Calculated properties

Cu interstitial inside the layer of free-standing monolayer 2H-MoSe₂ by DFT-HSE06 (remark: the same atoms are lower as another defect; such sites, shapes and spins missed their lab check) -> shortest Cu–Se bond length, charge state +1 2.21 angstrom, Bader charge of Cu for the defect in charge state +1 0.26 e, total magnetic moment (spin only) in charge state 0 1 Bohr magnetons, shortest Cu–Se bond length, charge state 0 2.29 angstrom, Bader charge of Cu for the defect in charge state 0 0.18 e
rock-salt PbSe in Fm-3m, interstitial Cu by DD-RSH-CAM -> d_min(Cu–Se), q = +1 2.54 angstrom